DFT results

We ran r2SCAN+rVV10 on the reaction NH3 → NH2* + H* (dissociative adsorption) on clean (111) surface of Au (1.16 nm² cell) and found that its net Bader charge of the reacting Au atom at the saddle point is 0.18 e, its net Bader charge of the reacting N atom at the saddle point is -0.99 e and its net Bader charge of the reacting H atom at the saddle point is 0.07 e.